Calculated properties

1. Sc5InN6 (space group C2/m): DFT (PBE) ⟨d⟩ from the In site to its 6 NNs 2.333 Å
2. ordered KIn0.5Ga0.5Cl3 (space group Fm-3m), same cell size and shape as K2AuGaCl6: DFT (PBEsol) (remark: doubtful) ⟨d⟩ from the In site to its 6 NNs 2.658 Å
3. In2GeSiO7 (space group Cm): DFT (PBEsol) ⟨d⟩ from the In site to its 6 NNs 2.176 Å
4. LiInCo2O4 (space group C2/m): DFT (PBEsol) ⟨d⟩ from the In site to its 6 NNs 2.169 Å